Formula	Symmetry	System	Theory	Result
hexagonal Al3CuTi2	P6_3/mmc	+2.4% shear, axes [11-20] and [0001]	HSE	density of states N(E) averaged over approximately EF ± 0.4 eV 0.360 states/eV per atom; degree of spin polarisation around EF -33.84 %; maximum site-projected spin moment 0.821 Bohr magnetons
hexagonal Ca3Sr3As4Sb2	P-62m	-	PET-OMAD-S+D3(BJ) (machine-learned potential)	formation energy -1.07 eV atom⁻¹